First-principles data

La4Rh3 [I-43d], neutral Rh-on-La antisite, 28-atom cell / r²SCAN / mean outward shift of the defect site's first shell of neighbours -0.843 Å / largest shift of a host atom 0.905 Å
NbW4S8Se2 [Cm, monoclinic], neutral S vacancy (V(S)) (site 1 of 8), 30-atom host supercell / r²SCAN+rVV10 / mean outward shift of the defect site's first shell of neighbours 0.023 Å / largest shift of a host atom 0.084 Å
Ti2Mo8Ge3Si3 [P1, triclinic], neutral Ti-on-Ge antisite (Ti(Ge)) (next to 2 Ge and 8 Mo), 32-atom host supercell / r²SCAN / mean outward shift of the defect site's first shell of neighbours 0.011 Å / largest shift of a host atom 0.058 Å
TaNbCN [P3m1, trigonal], neutral Ta vacancy (V(Ta)) (next to 3 C and 3 N), 48-atom host supercell / r²SCAN / mean outward shift of the defect site's first shell of neighbours 0.064 Å / largest shift of a host atom 0.087 Å
Pt3NiCuAl7 [Amm2, orthorhombic], neutral Al vacancy (V(Al)) (site 2 of 5), 24-atom host supercell / r²SCAN / mean outward shift of the defect site's first shell of neighbours 0.042 Å / largest shift of a host atom 0.084 Å
TiNbMoCo [F-43m, cubic], neutral Co vacancy (V(Co)), 32-atom host supercell / r²SCAN (remark: doubtful) / mean outward shift of the defect site's first shell of neighbours -0.012 Å / largest shift of a host atom 0.025 Å
IrRhZnSi [F-43m, cubic], neutral Zn-on-Si antisite (Zn(Si)), 64-atom host supercell / r²SCAN / mean outward shift of the defect site's first shell of neighbours 0.083 Å / largest shift of a host atom 0.102 Å
Ta3Pd [Pm-3n, cubic], neutral Pd-on-Ta antisite (Pd(Ta)), 32-atom host supercell / r²SCAN / mean outward shift of the defect site's first shell of neighbours 0.000 Å / largest shift of a host atom 0.060 Å
Ti3Ni4Si4 [C2/m, monoclinic], neutral Si vacancy (V(Si)) (9-fold site), 33-atom host supercell / r²SCAN / mean outward shift of the defect site's first shell of neighbours -0.005 Å / largest shift of a host atom 0.126 Å
Ag4SnSe5 [I4/m, tetragonal], neutral Ag-on-Sn antisite (Ag(Sn)), 40-atom host supercell / r²SCAN / mean outward shift of the defect site's first shell of neighbours -0.031 Å / largest shift of a host atom 0.140 Å
Y2Au4ZnGa3 [P-4m2, tetragonal], neutral Au vacancy (V(Au)) (site 3 of 3), 30-atom host supercell / r²SCAN / mean outward shift of the defect site's first shell of neighbours -0.355 Å / largest shift of a host atom 0.462 Å
Hf2MoGa5 [I4/mmm, tetragonal], neutral Ga vacancy (V(Ga)) (next to 6 Ga, 4 Hf and 2 Mo), 32-atom host supercell / r²SCAN / mean outward shift of the defect site's first shell of neighbours -0.051 Å / largest shift of a host atom 0.132 Å